First-principles data

r²SCAN + SOC gives BiCr2O8Sb (Cmmm) an orbital moment μL of Cr for spins parallel to [0.46 1 0] of -0.028 μ_B.

r²SCAN + SOC predicts that Ir3Ni (C2/m) has a magnetocrystalline anisotropy coefficient of 1.41 MJ/m³, an E_MAE of 0.47 meV per magnetic atom, a μ₀H_a of 16 T, a dimensionless magnetic hardness (κ) of 5.89 and an upper limit of the energy product of 10 kJ/m³.

r²SCAN + SOC predicts that CoMnNi14 (Amm2) has an orbital magnetic moment of manganese with spins along the b axis of 0.015 μ_B, a Mn orbital moment for magnetization along the c axis of 0.015 μ_B and a Co orbital moment for magnetization along the c axis of 0.075 μ_B.

HSE predicts that Rh2AsO6 (P42/mnm) has a calculated Eg of 0.55 eV.

r²SCAN gives Mg5Pd2Pt (Pbam) an EFG tensor eigenvalue Vzz for Pt of -2.61 ×10²¹ V/m² and a Pt quadrupolar asymmetry parameter ηQ of 0.44.

r²SCAN gives CsV4S8 (C2) an enthalpy of formation of -1.19 eV/atom.

r²SCAN+rVV10 gives Ba2HgNpS6 (P21/c) an abs(CQ) for Hg of 356 MHz and a highest nuclear quadrupole resonance frequency of mercury of 178 MHz.

r²SCAN with HSE06 band edges predicts that F on the O site (F_O) in Ag2La2O2SeTe (P4mm) (under the most favorable growth conditions for the defect) has a defect formation enthalpy with the Fermi energy at midgap of 0.58 eV.

r²SCAN + SOC predicts that holes in the valence band of BaF5Sb (Pbcm) has a maximum PF/τ at 600 K of 10 ×10¹⁰ W/(m K² s).

HSE06 + SOC gives a GaN/InAlN (25% In) heterostructure, (0001) orientation, at the in-plane lattice constant of GaN (remark: this method failed a lab check: barrier for holes) a valence band discontinuity ΔEv (positive if higher in GaN) of 0.307 eV.

r²SCAN gives Bi2CaO6Ti (R3) a one-dimensional rms displacement of Ca atoms at 0 K of 0.046 Å, a one-dimensional rms displacement of Bi atoms at 0 K of 0.034 Å, a one-dimensional rms displacement of Ti atoms at 0 K of 0.040 Å and a one-dimensional rms displacement of O atoms at 0 K of 0.061 Å.

r²SCAN predicts that BaO3Sn2 (C2) has a one-dimensional rms displacement of Ba atoms at 0 K of 0.041 Å, a one-dimensional rms displacement of Sn atoms at 0 K of 0.041 Å and a one-dimensional rms displacement of O atoms at 0 K of 0.066 Å.

r²SCAN+rVV10 gives amorphous Sb19Se81 an average coordination number of 2.204 and a formation energy of -0.037 eV/atom.

r²SCAN with HSE06 band edges gives C on O's site in BaGe4O9 (P321) (site 6g at 0.25 0.51 0.33) (remark: further charges may be stable; The perfect crystal gains by a distortion that a defect or a carrier set off in another calculation, so it is probably unstable at 0 K, and these numbers are for the undistorted form) an E_CBM - E(-/2-) of 0.30 eV.

r²SCAN+rVV10 gives F6HfHg3O2 (R-3m) an EFG tensor eigenvalue Vzz for Hg of -46.0 ×10²¹ V/m², a Hg quadrupolar asymmetry parameter ηQ of 0.13, an abs(CQ) for Hg of 430 MHz, a highest nuclear quadrupole resonance frequency of mercury of 216 MHz and an EFG tensor eigenvalue Vzz for Hf of -3.26 ×10²¹ V/m².

r²SCAN with HSE06 band edges gives W on Ta's site in BaTa2O6 (P-31m) an E(+/0) - E_VBM of 3.98 eV, a donor ionization energy (+/0) of 1.95 eV, an acceptor ionization energy (0/-) of 4.45 eV, an E_CBM - E(0/-) of 1.48 eV, an E(-/2-) - E_VBM of 5.26 eV and an E_CBM - E(-/2-) of 0.67 eV.

r²SCAN with HSE06 band edges predicts that Co on the W site (Co_W) in Bi2O9W2 (Pbcn) (under the most favorable growth conditions for the defect) (remark: further charges may be stable) has a formation energy in the -4 charge state with the Fermi level at the valence band maximum of 11.11 eV.

r²SCAN + SOC predicts that AlCo2Hf2 (Immm) has a magnetocrystalline anisotropy coefficient of 0.023 MJ/m³ and an E_MAE of 0.0054 meV per magnetic atom.

r²SCAN gives Ag2CdSiSeS3 (Cm) a one-dimensional rms displacement of Ag atoms at 298 K of 0.200 Å, a one-dimensional rms displacement of Cd atoms at 298 K of 0.146 Å, a one-dimensional rms displacement of Si atoms at 298 K of 0.103 Å, a one-dimensional rms displacement of Se atoms at 298 K of 0.137 Å and a one-dimensional rms displacement of S atoms at 298 K of 0.129 Å.

r²SCAN predicts that ILaNiO6 (P312) has a La c-axis RMS displacement at 298 K of 0.067 Å, a u_rms,⊥c(La, 298 K) of 0.084 Å, a Ni c-axis RMS displacement at 298 K of 0.085 Å, a u_rms,⊥c(Ni, 298 K) of 0.069 Å, an I c-axis RMS displacement at 298 K of 0.067 Å and a u_rms,⊥c(I, 298 K) of 0.061 Å.

r²SCAN predicts that gold-197 Mössbauer spectra of AuCaSnZn2 (I4mm) has an Au quadrupole splitting of -0.87 mm/s, an EFG tensor eigenvalue Vzz for Au of -8.16 ×10²¹ V/m² and an Au quadrupolar asymmetry parameter ηQ of 0.00.

r²SCAN + SOC gives Ti2Mn3Ru (P63/mmc) a magnetocrystalline anisotropy coefficient of 0.080 MJ/m³ and an E_MAE of 0.014 meV per magnetic atom.

r²SCAN+rVV10 predicts that C24H26Br2Si2 (P-1) has a mean net atomic charge of H from Bader analysis of 0.02 e.

r²SCAN + SOC predicts that Co2Ga2Ni (Cmcm) has a magnetocrystalline anisotropy coefficient of 0.079 MJ/m³, an E_MAE of 0.014 meV per magnetic atom, a μ₀H_a of 0.38 T, a dimensionless magnetic hardness (κ) of 0.60 and an upper limit of the energy product of 55 kJ/m³.

HSE06 + SOC predicts that BaCaMgP2 (Cmc21) has a thermopower S (undoped, T = 600 K) of -283 μV/K.

r²SCAN + SOC predicts that CuFeNi6 (P4/mmm) has a Fe orbital moment for magnetization along the c axis of 0.054 μ_B and an orbital magnetic moment of iron with spins along the a axis of 0.050 μ_B.

r²SCAN+rVV10 predicts that P4/nmm HfSiS(001) on P-43m Cu3VS4(100) has an interface dipole of -1.11 eV.

r²SCAN+rVV10 with HSE06 band edges predicts that C2/c Bi2Se3O10(100)/Cmc21 Y3GaO6(110) (remark: this method missed its lab check) has a conduction band discontinuity ΔEc (positive if higher in Bi2Se3O10) of -1.79 eV.

r²SCAN predicts that AlSr2 (I4/mmm) has a magnetic moment of 0.00 μB per atom.

r²SCAN predicts that Al2NSc6 (Fm-3m) has a constant-volume heat capacity at 50 K of 33.3 J/(mol K), a constant-volume heat capacity at 100 K of 109.8 J/(mol K), a constant-volume heat capacity at 200 K of 179.1 J/(mol K), a constant-volume heat capacity at 298 K of 200.7 J/(mol K), a constant-volume heat capacity at 600 K of 217.8 J/(mol K) and a constant-volume heat capacity at 1000 K of 222.3 J/(mol K).

r²SCAN+rVV10 gives Ba5Bi3 (P63/mcm) an enthalpy of formation of -1.16 eV/atom.

r²SCAN gives Ca2ZrSnN4 (P2/m) a polaronic hole mass of 0.82 m₀.